{"formula": "Ge4SSe3", "sg": "P2_1/m", "case": "S_Se^× center (site 2 of 3), 32-atom host supercell, chemical potentials taken from the elemental phases", "xc": "rVV10", "defect formation energy [eV]": -0.32}
{"formula": "Pd-Ag compound PdAg2", "sg": "Pnma", "case": "V_Ag^× center (site 1 of 2), Pd-rich limit, 36-atom supercell", "xc": "hybrid DFT (HSE06)", "remark": "doubtful: it includes the strain energy of another functional's geometry", "defect formation energy [eV]": 0.91}
{"formula": "copper indium sulfide (CuInS2)", "sg": "R3m", "case": "Cu_In^× center, 28-atom host supercell, chemical potentials taken from the elemental phases", "xc": "SevenNet-0 (machine-learned potential)", "defect formation energy [eV]": 0.48}
{"formula": "VSnS3Te", "sg": "P3m1", "case": "Vac_V^× center, 24-atom host supercell, chemical potentials taken from the elemental phases", "xc": "DFT (r2SCAN)", "remark": "doubtful: it includes the strain energy of another functional's geometry", "defect formation energy [eV]": 3.03}
{"formula": "titanium aluminum carbide Ti2AlC", "sg": "R-3m", "case": "Al_Ti^× center, 28-atom host supercell, chemical potentials taken from the elemental phases", "xc": "hybrid DFT (HSE06)", "remark": "doubtful: it includes the strain energy of another functional's geometry", "defect formation energy [eV]": 1.86}
{"formula": "La-Ir-Ni compound LaIr3Ni2", "sg": "P6/mmm", "case": "V_La^× center, 36-atom host supercell, chemical potentials taken from the elemental phases", "xc": "DFT (r2SCAN)", "defect formation energy [eV]": 6.48}
{"formula": "Ga7P3As2Sb2", "sg": "P1", "case": "V_Sb^× center (site 2 of 2), 28-atom host supercell, chemical potentials taken from the elemental phases", "xc": "r²SCAN+D3(BJ)-ATM+SOC", "remark": "doubtful: it includes the strain energy of another functional's geometry", "defect formation energy [eV]": 2.94}
{"formula": "Mg6GaAl", "sg": "P4/mmm", "case": "neutral Al vacancy, 64-atom cell, from the pure elements", "xc": "DFT (LDA)", "remark": "doubtful: it includes the strain energy of another functional's geometry", "defect formation energy [eV]": 1.00}
{"formula": "silver vanadium selenide Ag3VSe4", "sg": "P-43m", "case": "Vac_V^× center, 32-atom host supercell, chemical potentials taken from the elemental phases", "xc": "MACE-MPA-0 (machine-learned potential)", "defect formation energy [eV]": 3.99}
{"formula": "Ba2Ag2AsSb", "sg": "P-6m2", "case": "neutral Ba vacancy, 24-atom cell, from the pure elements", "xc": "DFT (PBEsol)", "remark": "doubtful", "defect formation energy [eV]": 3.91}
{"formula": "titanium tantalum nitride Ti3TaN", "sg": "Pm-3m", "case": "V_N^× center, 40-atom host supercell, chemical potentials taken from the elemental phases", "xc": "PET-OMat-S (machine-learned potential)", "defect formation energy [eV]": 4.17}
{"formula": "tantalum nickel antimonide TaNi9Sb2", "sg": "P4/mmm", "case": "V_Ni^× center (site 1 of 4), 48-atom host supercell, chemical potentials taken from the elemental phases", "xc": "DFT (r2SCAN)", "defect formation energy [eV]": 2.03}